First-principles data

unsupported 5-cation-layer (111) slab cleaved from ferroelectric o-Hf0.5Zr0.5O2 (Pca21), polar axis c, Hf and Zr in alternate planes, with 1 × (O replaced by N on the positive face and H⁺ added on the negative face) per 45 Å² cell by LDA on r2SCAN+rVV10 geometries (remark: not checked against measurements; sensitive to the arrangement of H) -> difference in vacuum energy level, positively poled face minus negatively poled face 0.51 eV